Computed values

With BLYP, we obtain for K3NaSe4Zn2 in Cm a m_h* (harmonic average over directions) of 0.887 m0.
Calculations on Hg2Mg2S5Zn in Cm with AM05+U (remark: doubtful) yield a m_h* (harmonic average over directions) of 0.442 m0.
Calculations on C5Si4Ti in I-4m2 with DFT-PBEsol (remark: doubtful) yield a m_h* (harmonic average over directions) of 0.619 m0.
With DFT-r2SCAN, we obtain for AlC2KO6 in R-3 (remark: doubtful) a m_h* (harmonic average over directions) of 4.123 m0.
With optB88-vdW, we obtain for ZrPt2S2Se4 in Cm (remark: doubtful) a m_h* (harmonic average over directions) of 0.848 m0.
With r2SCAN+D3(BJ), we obtain for Cu4K2LiNaSe4 in C2/m a m_h* (harmonic average over directions) of 0.232 m0.
With DFT-PBEsol, we obtain for Ba3OS2 in P-3m1 a m_h* (harmonic average over directions) of 0.605 m0, an isotropic shear modulus μ (Hill approximation) of 24.55 GPa, a Young's modulus E in the Hill approximation of 63.69 GPa, a second-order elastic constant C11 of 77.08 GPa and a second-order elastic constant C12 of 41.80 GPa.
Calculations on AsK2Mg2P in P4mm (1 + 1 superlattice) with DFT-PBEsol (remark: doubtful) yield a m_h* (harmonic average over directions) of 0.670 m0.
With DFT-PBEsol, we obtain for As4HgSSc4 in R3m (remark: doubtful: two programs disagree under PBEsol) a m_h* (harmonic average over directions) of 2.321 m0.
Calculations on Na2PRb in Pmmn with AM05 (remark: doubtful: the gap is so narrow that the bands may be inverted) yield a m_h* (harmonic average over directions) of 1.215 m0.
With DFT (LDA), we obtain for IrPSb in P2_1/c (remark: doubtful) a m_h* (harmonic average over directions) of 0.442 m0.
Calculations on B2CdGeO6 in R-3 with DFT (LDA) yield a m_h* (harmonic average over directions) of 1.588 m0, an isotropic shear modulus μ (Hill approximation) of 76.65 GPa, a Young's modulus E in the Hill approximation of 200.8 GPa, a second-order elastic constant C11 of 381.5 GPa and a second-order elastic constant C12 of 143.6 GPa.
With DFT-PBEsol, we obtain for Ag2Cs2HfSe4 in C222 (remark: doubtful) a m_h* (harmonic average over directions) of 0.780 m0.
Calculations on AlNaSSe3Zn2 in Cm with DFT-PBEsol (remark: doubtful) yield a m_h* (harmonic average over directions) of 0.408 m0.
With rVV10, we obtain for S4SeSn in P2/m (remark: doubtful) a m_h* (harmonic average over directions) of 0.561 m0.
With EV93, we obtain for Al6As2P3Sb in Pmm2 (remark: doubtful) a m_h* (harmonic average over directions) of 0.407 m0.
With BEEF-vdW, we obtain for Cd6S7Zn in R3m a m_h* (harmonic average over directions) of 0.357 m0.
Calculations on GaInS2 in R3m with r2SCAN+D4 yield a m_h* (harmonic average over directions) of 0.419 m0.
Calculations on O4ScY in Cm with DFT (LDA) yield a m_h* (harmonic average over directions) of 1.876 m0.
With DFT-r2SCAN, we obtain for Mg3BN3 (magnesium boron nitride) in P4/mmm (remark: doubtful) a m_h* (harmonic average over directions) of 1.045 m0.
Calculations on CdO5SiSn in C2/c with DFT-r2SCAN (remark: doubtful) yield a m_h* (harmonic average over directions) of 3.512 m0.
Calculations on GaGeNaO4 in I-4 with DFT (LDA) (remark: doubtful) yield a m_h* (harmonic average over directions) of 2.598 m0.
With DFT-HSE06, we obtain for Cl6CoSn in R-3 a m_h* (harmonic average over directions) of 3.400 m0 and a maximum local spin moment of 2.651 μB.
Calculations on BrCl2F4IK4 in Amm2 with vdW-DF-cx yield a m_h* (harmonic average over directions) of 2.000 m0.
Calculations on BeHg2Te4Zn in R3m with DFT-r2SCAN yield a m_h* (harmonic average over directions) of 0.125 m0.
Calculations on AlGaN2 in P3m1 (at 9 GPa) with GLLB-SC yield a m_h* (harmonic average over directions) of 0.837 m0.
Calculations on Pb3ZnSTe3 in R3m with mTASK yield a m_h* (harmonic average over directions) of 0.195 m0.
Calculations on KNaIn2I2Br2 in P2/m with DFT-PBEsol yield a m_h* (harmonic average over directions) of 0.811 m0, an isotropic shear modulus μ (Hill approximation) of 6.82 GPa, a Young's modulus E in the Hill approximation of 18.06 GPa, a frequency of the highest optical mode at Γ in the computed cell of 148.7 cm⁻¹, a Poisson's ratio (Hill) of 0.324 and a longitudinal sound speed in the polycrystalline material of 2.546 km s⁻¹.
With DFT-PBEsol, we obtain for RbAgSe in P4/nmm (remark: doubtful) a m_h* (harmonic average over directions) of 0.685 m0.
Calculations on K2LiNaSe4Zn2 in C222 with DFT-PBEsol (remark: doubtful) yield a m_h* (harmonic average over directions) of 0.848 m0.
With r2SCAN+D4, we obtain for In2Na2OSe3 in C2 (remark: doubtful) a m_h* (harmonic average over directions) of 0.653 m0.
Calculations on Mg2LiAlSe4 in Cm with DFT-PBEsol (remark: doubtful) yield a m_h* (harmonic average over directions) of 0.787 m0.